Calculations on BaGe2F6 (C2/c) with r²SCAN shifted to the HSE06 gap yield a nb(589 nm) of 1.62, a n at 589 nm along the indicatrix axis 18° from the crystallographic c axis of 1.62 and a n(589 nm) at 55° from the a axis of 1.64.
Calculations on GaCaSiH (P3m1) with r²SCAN shifted to the HSE06 gap yield a no(589 nm) of 4.83 and a refractive index nc at 589 nm of 4.33.
With r²SCAN shifted to the HSE06 gap, we obtain for K4Ge2O[B4O8(OH)]2 (C2/c) a n(589 nm) at 30° from the a axis of 1.56, a n at 589 nm along the indicatrix axis 32° from the crystallographic c axis of 1.58 and a nb(589 nm) of 1.60.
Calculations on Na5EuTaP4 (Cc) with r²SCAN shifted to the HSE06 gap yield a n(589 nm) at 31° from the a axis of 2.40, a nb(589 nm) of 2.55 and a n at 589 nm along the indicatrix axis 30° from the crystallographic c axis of 2.80.
Calculations on C9H17CoN6 (P-1) with r²SCAN+rVV10 shifted to the HSE06 gap yield a n at 589 nm along the indicatrix axis 37° from the crystallographic c axis of 1.61, a n(589 nm) at 20° from the b axis of 1.66 and a n(589 nm) at 35° from the a axis of 1.71.
With r²SCAN shifted to the HSE06 gap, we obtain for RbY2Cu3S5 (Cmcm) a na(589 nm) of 2.73, a nb(589 nm) of 2.76 and a refractive index nc at 589 nm of 2.87.
With r²SCAN+rVV10 shifted to the HSE06 gap, we obtain for EuLuAgTe3 (Cmcm) a na(589 nm) of 3.01, a nb(589 nm) of 3.10 and a refractive index nc at 589 nm of 3.06.
Calculations on Mn2PbTlCl8 (P-3) with r²SCAN+U+rVV10 shifted to the HSE06 gap yield a no(589 nm) of 1.78 and a refractive index nc at 589 nm of 1.53.